formula; space group; case; functional; remark; result
PdCdSi; Fmmm, no. 69; P = 1.5 GPa; DFT-PBEsol; -; "a-axis lattice constant 5.447 Å; b lattice parameter 7.891 Å; lattice parameter c 9.192 Å; volumetric mass density 8.302 g/cc; avg. NN distance rNN 2.631 Å; minimum distance from Pd to its nearest neighbors 2.586 Å"
BaCr3Mn4O12; R-3, no. 148; -; DFT (r2SCAN); -; net magnetization 1.2 Bohr magnetons per atom
Te; C2/m; at 1 GPa; rev-vdW-DF2; doubtful: it relaxed to a cell whose proportions differ from the given one's by over 8%; DOS within ~0.4 eV of EF 0.567 states/eV per atom
ordered Hg0.5Zn0.5S; R3m, no. 160; with the lattice vectors of CdZnS2; HSE06@PBE; -; theoretical band gap 1.4 eV